Computed values

Formula	Space group	Case	Method	Remark	Work function Φ [eV]
hexagonal intermetallic Mg3RuPd2Sn3(10-10) surface	P-62m	film thickness 19.7 Å	vdW-DF2	-	4.52
cubic manganese aluminum (MnAl)	Pm-3m	(110) facet, film thickness 10.3 Å	HSE12s	-	4.23
Pt5Ni	-	(010) film, about 12 Å thick	r²SCAN	doubtful	5.60
tetragonal intermetallic Hf2Ni2GaBi(010) surface	I-42d	film thickness 8.5 Å	GGA-PBEsol	-	4.05